DFT results

| compound | symmetry | functional | bulk modulus [GPa] |
|---|---|---|---|
| Ba4SrPbN2Bi2 | Cmmm | PBEsol | 43 |